Simulation summary

When Ti$_2$VAu (Ama2) is calculated with DFT-PBEsol, the lowest zone-centre optic mode frequency (negative when imaginary) is 101.0 cm-1.
We ran MACE-MPA-0+D3(BJ) (machine-learned potential) on C$_7$H$_4$NiO$_2$S$_7$ (C2/c) (P = 4 GPa) and found that its lowest zone-centre optic mode frequency (negative when imaginary) is 37.43 cm-1.
We ran PET-OMAD-S (machine-learned potential) on CdBe$_4$S$_3$Te$_2$ (Imm2) and found that its lowest zone-centre optic mode frequency (negative when imaginary) is 43.97 cm-1.
When urea phase IV (CH$_4$N$_2$O) (P = 2 GPa) is calculated with r2SCAN+D3(BJ), the lowest zone-centre optic mode frequency (negative when imaginary) is 87.94 cm-1.
We ran r2SCAN+D3(BJ) on C$_{18}$H$_{14}$O$_2$Se$_2$ (P-1) (P = 2 GPa) and found that its lowest zone-centre optic mode frequency (negative when imaginary) is 54.04 cm-1.
We ran MACE-MPA-0 (machine-learned potential) on ordered Cd$_{0.5}$Hg$_{0.5}$BeS$_2$ (I-42m) and found that its lowest zone-centre optic mode frequency (negative when imaginary) is 67.62 cm-1.
When Ca$_2$HfS$_4$ (Pbam) is calculated with PET-OMAD-S (machine-learned potential), the lowest zone-centre optic mode frequency (negative when imaginary) is 34.94 cm-1.
We ran PET-OMat-S (machine-learned potential) on Rb$_2$NiBrCl$_2$I (Amm2) and found that its lowest zone-centre optic mode frequency (negative when imaginary) is 38.13 cm-1.
We ran PET-MAD-S 1.6 (machine-learned potential) on CuAgCdSnSe2Te2 (P1) and found that its lowest zone-centre optic mode frequency (negative when imaginary) is 38.35 cm-1.
When Hf2Ir2Co2InAl (P-4m2) is calculated with PET-OMat-S (machine-learned potential), the lowest zone-centre optic mode frequency (negative when imaginary) is 92.33 cm-1.
We ran MACE-MPA-0 (machine-learned potential) on YScAl$_2$N$_4$ (I-4m2) and found that its lowest zone-centre optic mode frequency (negative when imaginary) is -251.3 cm-1.
When LiIn5S4Se4 (P-42m) is calculated with SevenNet-0 (machine-learned potential), the lowest zone-centre optic mode frequency (negative when imaginary) is 36.53 cm-1.
We ran MACE-MPA-0 (machine-learned potential) on FeCoSi (P6$_3$/mmc) and found that its lowest zone-centre optic mode frequency (negative when imaginary) is -136.2 cm-1.
When Sc$_4$AgNi$_2$Hg (R-3m) is calculated with PET-OMat-S (machine-learned potential), the lowest zone-centre optic mode frequency (negative when imaginary) is 44.57 cm-1.
When FeNi$_2$Pd$_2$Cu$_3$ (P4mm) is calculated with PET-OMat-S (machine-learned potential), the lowest zone-centre optic mode frequency (negative when imaginary) is 116.3 cm-1.
When C4H12F4O2Se2Sn2 (P-1) (at 1.5 GPa) is calculated with r2SCAN+D3(BJ), the lowest zone-centre optic mode frequency (negative when imaginary) is 56.84 cm-1.
We ran MACE-MPA-0 (machine-learned potential) on Sn$_2$HfGe$_3$Se$_{12}$ (P1) and found that its lowest zone-centre optic mode frequency (negative when imaginary) is 24.65 cm-1.
We ran PET-OMat-S (machine-learned potential) on Ru6BSi2 (P-62m) and found that its lowest zone-centre optic mode frequency (negative when imaginary) is 69.44 cm-1.
When Sc$_3$RhCo$_2$Ge$_3$ (Amm2) is calculated with SevenNet-l3i5 (machine-learned potential), the lowest zone-centre optic mode frequency (negative when imaginary) is 76.13 cm-1.
We ran PET-MAD-S 1.6 (machine-learned potential) on Na$_2$I$_3$BrF$_2$ (I4mm) and found that its lowest zone-centre optic mode frequency (negative when imaginary) is 40.59 cm-1.
When ordered In$_{0.8}$Ga$_{0.2}$Sb (I-4) is calculated with DFT-PBEsol, the lowest zone-centre optic mode frequency (negative when imaginary) is 48.99 cm-1.
When RuCo$_3$Si$_8$ (Cmmm) is calculated with PET-OMat-S (machine-learned potential), the lowest zone-centre optic mode frequency (negative when imaginary) is 79.08 cm-1.
We ran PET-OMat-S (machine-learned potential) on IrCoNi$_2$Al$_4$ (Amm2) and found that its lowest zone-centre optic mode frequency (negative when imaginary) is 118.1 cm-1.
We ran Stillinger-Weber (force field) on ordered HgSe$_{0.125}$Te$_{0.875}$ (R3m) and found that its lowest zone-centre optic mode frequency (negative when imaginary) is 14.08 cm-1.